Simulation summary

gaseous As(iPr)3, name: triisopropylarsine by r2SCAN-D4//ωB97X-D3(BJ) (remark: this method's mean absolute error is over its lab check's limit) => vertical IE 7.80 eV
clean Si(001)-2×1, band of the bend of GeH bonded to Ge and two Si (2 modes per cell) at the reacting site after the step SiHCl3(g) → SiCl3* + H* (at the two atoms of one dimer (bare Ge and bare Ge)), 2.4 nm² cell by PBEsol (remark: not checked against measurements; the product may have lower forms; rough, from few k-points) => I_IR per cell (in-plane, x + y) 540 km/mol
α-aluminium oxide (#167), H_{i}-Mg_{Al} pair, N↑ − N↓ equivalent to 0 μB at q = 0 and 1 μB at q = -1, higher-lying local minimum at q = 0 by HSE06 (remark: one charge is never the lowest (negative U); such energies were too low in their lab check) => vertical absorption energy for exciting an electron from the defect at charge -1 to the conduction band 5.94 eV, E_em^vert (h⁺ capture, initial q = -1) 2.18 eV
Ge(100)-(2×1), with one OH and one H on each dimer, and every OH on the same side of the row, etch step (*Ge)2(*GeH)Ge(OH) + HF(g) → (*Ge)2GeF(OH) + *GeH2 (HF breaking the Ge-Ge dimer bond), at the Ge that starts bonded to O at 1.80, Ge at 2.44, Ge at 2.45 and Ge at 2.51 Å, whose 2.51 Å bond breaks, 1.28 nm² cell by HSE06-D3(BJ)//r2SCAN+rVV10 (remark: not checked against measurements) => adsorption energy of the pre-reaction complex (negative if exothermic) -0.74 eV, E(product) − E(separated reactants) -0.42 eV